Calculated properties

At the r2SCAN level, an O atom (bonded to 1 In, 1 Ga and 1 Zn; 2.77 Å from the defect) at an O vacancy (charge +2; the missing O was bonded to 2 In and 1 Ga; nearest metals Ga at 2.4 Å, In at 2.5 Å, In at 2.5 Å, Ga at 3.0 Å and Zn at 3.1 Å) in InGaZnO4 with an amorphous structure (remark: not checked against measurements; a learned potential made the glass; without the cell's charged background, about 0.2 eV higher per unit of positive charge; with the core hole its sign may differ) shows an O 1s binding energy shift in the initial-state approximation, relative to the O mean in the pristine film of 0.21 eV and an O 1s binding energy shift in the initial-state approximation, relative to the same atom without the defect of 0.40 eV.